PBEsol predicts that Ta6W (space group C2/m) (+4.5% biaxial strain in the (010) plane) has a mean density of states in a window of roughly ±0.2 eV centred on E_F of 1.111 states/eV per atom, a strain-induced change in total energy of 51.50 meV atom⁻¹ and an avg. in-plane stress (+ = tension) of 10.31 GPa.

PBEsol gives TiCuAl2 (space group P4/mmm) a mean density of states in a window of roughly ±0.2 eV centred on E_F of 0.532 states/eV per atom, a mean Fermi velocity ⟨v_F⟩ of 4.185 10⁵ m/s, an arithmetic mean of the Voigt and Reuss shear moduli of 72.83 GPa, a Hill Young's modulus E_H of 183.2 GPa, an elastic constant C11 of 204.1 GPa and an elastic constant C12 of 76.52 GPa.

r²SCAN predicts that cubic SmIr₃B (space group Pm-3m, no. 221) has a mean density of states in a window of roughly ±0.2 eV centred on E_F of 1.670 states/eV per atom, a spin polarisation of the electronic states near the Fermi level of 69.22 %, an arithmetic mean of the Voigt and Reuss shear moduli of 97.40 GPa, a Hill Young's modulus E_H of 254.8 GPa, an elastic constant C11 of 415.3 GPa and an elastic constant C12 of 124.6 GPa.

r²SCAN gives cubic FeNi₃S₄ (space group P-43m, no. 215) ((001) plane strained biaxially by +2%) a mean density of states in a window of roughly ±0.2 eV centred on E_F of 0.513 states/eV per atom, a spin polarisation of the electronic states near the Fermi level of 53.23 % and a maximum site-projected spin moment of 2.004 μ_B.

HSE06 predicts that Nb3Ru (space group Pm-3n) (-1% uniaxial strain along [111]) has a mean density of states in a window of roughly ±0.2 eV centred on E_F of 0.554 states/eV per atom, a strain-induced change in total energy of 0.600 meV atom⁻¹ and a tension-positive uniaxial stress of -1.108 GPa.

r²SCAN+rVV10 gives monoclinic SnTiSSe₃ (space group Pm, no. 6) a mean density of states in a window of roughly ±0.2 eV centred on E_F of 0.213 states/eV per atom, an arithmetic mean of the Voigt and Reuss shear moduli of 17.36 GPa, a Hill Young's modulus E_H of 44.07 GPa and a Poisson's ratio from the Hill-averaged bulk and shear moduli of 0.270.

LDA gives monoclinic Ti₅TeS₃ (space group Cm, no. 8) a mean density of states in a window of roughly ±0.2 eV centred on E_F of 0.778 states/eV per atom.

r²SCAN gives trigonal Nb₃CoNi₂Si₃ (space group P3m1, no. 156) (remark: doubtful: the average over energy may be far from the value at the Fermi level itself, and can even change the other way) a mean density of states in a window of roughly ±0.2 eV centred on E_F of 0.433 states/eV per atom.

HSE12s predicts that trigonal Pd₇Au₂ (space group P-31m, no. 162) has a mean density of states in a window of roughly ±0.2 eV centred on E_F of 1.055 states/eV per atom.

BEEF-vdW gives hexagonal Ti₂Sn (space group P6₃/mmc, no. 194) a mean density of states in a window of roughly ±0.2 eV centred on E_F of 0.593 states/eV per atom.

HSE12s predicts that tetragonal FeRuPt₄Ni₄ (space group P4mm, no. 99) has a mean density of states in a window of roughly ±0.2 eV centred on E_F of 0.310 states/eV per atom, a spin polarisation of the electronic states near the Fermi level of -32.51 % and a maximum site-projected spin moment of 3.619 μ_B.

PBEsol gives trigonal Sb₂CuCS₂ (space group P3m1, no. 156) a mean density of states in a window of roughly ±0.2 eV centred on E_F of 0.415 states/eV per atom.

LDA predicts that tetragonal Ti₄Mn (space group I4/m, no. 87) has a mean density of states in a window of roughly ±0.2 eV centred on E_F of 1.237 states/eV per atom.

r²SCAN gives trigonal Sc₃TiSn₂N₂ (space group P3m1, no. 156) ((0001) plane strained biaxially by +1.6%) a mean density of states in a window of roughly ±0.2 eV centred on E_F of 0.409 states/eV per atom, a strain-induced change in total energy of 7.231 meV atom⁻¹ and an avg. in-plane stress (+ = tension) of 4.263 GPa.

PBEsol gives FeTi2Si2 (space group P4/mbm) (+1.5% biaxial strain in the (100) plane) a mean density of states in a window of roughly ±0.2 eV centred on E_F of 0.663 states/eV per atom, a spin polarisation of the electronic states near the Fermi level of -17.98 %, a maximum site-projected spin moment of 0.840 μ_B, a strain-induced change in total energy of 4.975 meV atom⁻¹ and an avg. in-plane stress (+ = tension) of 3.994 GPa.

TM predicts that trigonal CaMgCd₂Al₂ (space group P-3m1, no. 164) has a mean density of states in a window of roughly ±0.2 eV centred on E_F of 0.401 states/eV per atom.

PBEsol gives OsO3 (space group P6/mmm) a mean density of states in a window of roughly ±0.2 eV centred on E_F of 0.468 states/eV per atom and a mean Fermi velocity ⟨v_F⟩ of 6.326 10⁵ m/s.

r²SCAN predicts that rhombohedral Pt₂NiRu₃ (space group R3m, no. 160) (cell parameters taken from Pt₂NiAl₃) has a mean density of states in a window of roughly ±0.2 eV centred on E_F of 1.130 states/eV per atom.

HSE06 gives tetragonal Pd₆IrPt (space group P4/mmm, no. 123) a mean density of states in a window of roughly ±0.2 eV centred on E_F of 0.821 states/eV per atom.

HSE03 predicts that hexagonal Mn₄AlC₂As (space group P-6m2, no. 187) (in the ferromagnetic phase) has a mean density of states in a window of roughly ±0.2 eV centred on E_F of 0.362 states/eV per atom, a spin polarisation of the electronic states near the Fermi level of 0.79 % and a maximum site-projected spin moment of 3.393 μ_B.

OFR2 gives tetragonal CrCo₂Ge (space group P4/mmm, no. 123) a mean density of states in a window of roughly ±0.2 eV centred on E_F of 0.428 states/eV per atom, a mean Fermi velocity ⟨v_F⟩ of 2.769 10⁵ m/s, a spin polarisation of the electronic states near the Fermi level of 96.50 % and a maximum site-projected spin moment of 2.196 μ_B.

OFR2 gives Mg3TaAu4 (space group P4/mmm) a mean density of states in a window of roughly ±0.2 eV centred on E_F of 0.379 states/eV per atom.

r²SCAN gives orthorhombic Nb₃W₃Mo₂ (space group Cmm2, no. 35) a mean density of states in a window of roughly ±0.2 eV centred on E_F of 0.561 states/eV per atom.

vdW-DF-cx predicts that MgZnSSe (space group P2/m) has a mean density of states in a window of roughly ±0.2 eV centred on E_F of 0.185 states/eV per atom.

LDA predicts that Lu4InGaN2 (space group P-6m2) has a mean density of states in a window of roughly ±0.2 eV centred on E_F of 0.493 states/eV per atom.

HSE06 gives rhombohedral Ta₃Ti₃Ir₂ (space group R32, no. 155) (cell parameters taken from Zr₃Ti₃Ir₂) a mean density of states in a window of roughly ±0.2 eV centred on E_F of 0.635 states/eV per atom.

mBEEF predicts that cubic MoIrCu₄ (space group F-43m, no. 216) has a mean density of states in a window of roughly ±0.2 eV centred on E_F of 0.688 states/eV per atom.

PBEsol gives tetragonal Na₃RhO₄ (space group I4/mmm, no. 139) a mean density of states in a window of roughly ±0.2 eV centred on E_F of 0.568 states/eV per atom, a spin polarisation of the electronic states near the Fermi level of 93.61 % and a maximum site-projected spin moment of 0.756 μ_B.

SOGGA gives hexagonal La₃RuGa₂Zn₃ (space group P-62m, no. 189) a mean density of states in a window of roughly ±0.2 eV centred on E_F of 0.858 states/eV per atom.

PBEsol gives orthorhombic TaTi₂C (space group Cmmm, no. 65) a mean density of states in a window of roughly ±0.2 eV centred on E_F of 0.761 states/eV per atom, a mean Fermi velocity ⟨v_F⟩ of 2.584 10⁵ m/s, an arithmetic mean of the Voigt and Reuss shear moduli of 62.43 GPa, a Hill Young's modulus E_H of 165.4 GPa, a Poisson's ratio from the Hill-averaged bulk and shear moduli of 0.325 and a longitudinal acoustic velocity (polycrystalline average) of 5.309 km/s.

r²SCAN predicts that monoclinic MnFe₆ (space group C2/m, no. 12) (ε = +3% along [010], all other strain components zero) (remark: not the ground state; doubtful: it relaxed to a cell whose proportions differ from the given one's by over 8%) has a mean density of states in a window of roughly ±0.2 eV centred on E_F of 0.804 states/eV per atom, a spin polarisation of the electronic states near the Fermi level of -64.75 %, a maximum site-projected spin moment of 3.563 μ_B, a strain-induced change in total energy of 8.545 meV atom⁻¹ and a tension-positive uniaxial stress of 7.126 GPa.

PBEsol+SOC predicts that tetragonal Lu₂NiAl₄Si₂ (space group I4/mmm, no. 139) has a mean density of states in a window of roughly ±0.2 eV centred on E_F of 0.319 states/eV per atom.